rev-vdW-DF2 predicts that subsurface interstitial N under the stepped Ru(10-15) surface (the most weakly bound atom of an adsorbed layer of 4.9 N atoms/nm² (5 per cell), with the others left on the surface, most stable site up to 2.15 Å deep) has a largest atomic displacement in the host lattice caused by all the cell's nitrogen atoms together of 0.85 Å and a host-lattice strain energy per cell due to all N atoms of 2.49 eV. r²SCAN ΔSCF on r²SCAN+rVV10 geometries gives a C atom (in C7H11NZr; bonded to 3 H and N; one of 2 alike) of the adsorbed product of the step O-H* + O-Zr(C5H5)(NMe2)2* → (O)2Zr(C5H5)(NMe2)* + HNMe2 (earlier: ZrCp(NMe2)3 binds at O-H and loses NMe2 as HNMe2) on OH-terminated m-HfO2(-111) (terminal OH: 2.3 nm⁻², bridging OH: 2.3 nm⁻²) (at a coverage of 0.76/nm²) (remark: its lab check passed, but had no case like this; the product may have lower forms) a C 1s binding energy (referenced to the vacuum level of the adsorbate-free surface, calibrated to one measured line) of 290.34 eV. r²SCAN molecular dynamics gives the recoil ejection of SiI from the surface of Si(111), with one H on each top Si atom, then modified (H replaced by I: 7.8 per nm²) (kick along the outward normal to the group SiI as a whole, which has 3 Si-Si bonds to the surface and whose Si lies 2.45 Å below the highest atom, 1.15 nm² cell at 0 K, one trajectory after a recoil of 29.07 eV) a polar angle of the outgoing velocity as the Si comes free of 7 °, an in-plane kinetic energy of Si on leaving the surface of 0.02 eV, a total kinetic energy of the slab atoms at the moment the Si comes clear of 1.04 eV and a Δr_max of the slab atoms as the ejected Si comes clear of 0.51 Å. r²SCAN+rVV10//rev-vdW-DF2 gives Rh(CH2CHCH2)(CO)2(g) + 7/2 O3(g) → Rh(s) + 5 CO2(g) + 5/2 H2O(g) (remark: this method missed its lab check, putting depositions too far uphill) an E_elec(products) − E_elec(reactants) of -29.39 eV, a reaction Gibbs energy at 200 °C with all gaseous species at partial pressures of 1 bar of -30.85 eV, a reaction Gibbs energy at 300 °C with all gaseous species at partial pressures of 1 bar of -31.20 eV and a reaction Gibbs energy at 400 °C with all gaseous species at partial pressures of 1 bar of -31.54 eV. GGA-PBEsol gives a lone Ti adatom on 3% biaxially compressed Au(111) (remark: the same calculation in r2SCAN+rVV10 missed its lab check on metal adatoms; the adatom is metastable, as it's lower once it enters or rearranges the surface) an adatom adsorption energy E_ads (gas-phase atom as zero, negative if bound) of -4.249 eV. r²SCAN predicts that substitutional Tc on the Si site in low quartz (silicon dioxide) (net spin moment: 3 μB for charge 0, 4 μB for charge -1) (remark: this method missed its lab check) has a (0/-) acceptor level above the valence band of 4.27 eV and a (0/-) acceptor level below the conduction band of 2.34 eV. r²SCAN+rVV10//rev-vdW-DF2 gives the reaction SiCl2N(CH3)2* → SiClN(CH3)2* + Cl* on Ni/Si-terminated NiSi(010) (axes b < a < c) (remark: not checked against measurements) a reaction energy relative to isolated adsorbed species, without coadsorbate interactions of -0.96 eV. r²SCAN+rVV10 with HSE06 band edges predicts that interstitial Co in Ge4Se3S [P-1] (ordered alloy, elemental reference states for all atomic chemical potentials) (remark: a lower state may be missing; not checked against measurements) has a midgap formation energy of 1.00 eV and a thermodynamically stable charge state at E_F = E_VBM + E_g/2 of 1 e. r²SCAN+rVV10 on rev-vdW-DF2 geometries predicts that an ordered monolayer of the carboxylic acid C7H6O2 (R-COOH → RCOO* + ½ H2, R = phenyl) on bare CoSi2(111), ending in a Si-Co-Si trilayer (remark: this kind of calculation missed its lab check) has a packing density with the lower energy per molecule (3.28 vs. 4.1) of 4.10 molecules/nm². HISS gives an O vacancy near the interface of orthorhombic HfO2(100) on amorphous SiO2 (0.7 Å deep in the o-phase HfO2, relative to interface 1) (remark: one site in one model; the defect moves or rebonds away from this site; the same calculation in HSE06 missed its lab check) an E_t − E_V (+2/0, o-HfO2) of 5.95 eV. HSE06//r²SCAN+rVV10 predicts that the AlN (0001) face bearing H2O on one in four first-layer Al atoms and OH on all the others, once it has adsorbed 2.0 HF/nm² (surface unit cell of 1.00 nm²) (remark: a rebuilt layer, which a real surface needn't reach; the polar slab has an unscreened field; the starting surface has a lower form) has a surface-modification-induced change in vacuum level relative to the electrostatic potential at the slab center of 0.91 eV. r²SCAN+rVV10 gives the etch reaction CuI(s) + PMe3(g) → CuI(PMe3)(g) of CuI(s) [F-43m] an overall reaction energy per atom removed of 0.21 eV.